1. isolated slab with 5 metal-atom layers built from bulk ferroelectric Pca21 HfO$_2$ in the (111) orientation, polar axis c, at +3% biaxial strain, with 1 × (OH⁻ added on the positive face and H⁺ added on the negative face) per 48 Å² cell: r2SCAN+rVV10 (remark: not checked against measurements) in-plane stress along the 7.32 Å cell edge in the bulk crystal at the same strain (tensile positive) 9.93 GPa, σ$_{yy}$ of the identically strained bulk (in-plane y ⊥ 7.32 Å lattice vector, tensile > 0) 9.89 GPa, magnitude of the in-plane shear stress along the 7.32 Å cell edge in the bulk crystal at the same strain 1.19 GPa, surface stress f$_{xx}$ (x along the 7.32 Å cell edge, tensile > 0) 3.46 N/m, surface stress f$_⊥$ (perpendicular to the 7.32 Å cell edge, positive for tension) 1.90 N/m, magnitude of the shear component of the surface stress along the 7.32 Å axis 0.49 N/m